Computed values

[HSE06] InS, sheet, on the lattice of InSe: ionization energy = 6.12 eV
[PBE] InGaSe2, freestanding sheet (remark: doubtful): ionization energy = 5.98 eV